Simulation summary

Q: What does r2SCAN meta-GGA give for defect complex of an oxygen vacancy and an added nitrogen atom near the a-Al2O3/a-InGaZn4O7 heterointerface (distance from interface 1 into the amorphous Al2O3: 0.2 Å) (remark: one site in one model; a nearby site is lower; a lower state of another sort isn't counted; a lower structure may be missing; not checked against measurements)?
A: The DFT reaction energy of passivation against N2 molecules, EF at mid-gap in amorphous InGaZn4O7 (negative values exothermic) is 1.56 eV and the energy change on passivation from NH3, evolving 3/2 H2, with the Fermi level at midgap of amorphous InGaZn4O7 (exothermic < 0) is 2.55 eV.

Task: estimate the HISS result for oxygen vacancy with incorporated nitrogen near the interface of amorphous SiO2 on amorphous InGaZnO4, model 2 (distance from interface 2 into the amorphous SiO2: 0.5 Å) (remark: one site in one model; includes a wider rearrangement of the stack; not checked against measurements).
Answer: DFT reaction energy of passivation against N2 molecules, EF at mid-gap in amorphous InGaZnO4 (negative values exothermic) 1.11 eV and energy change on passivation from NH3, evolving 3/2 H2, with the Fermi level at midgap of amorphous InGaZnO4 (exothermic < 0) 2.34 eV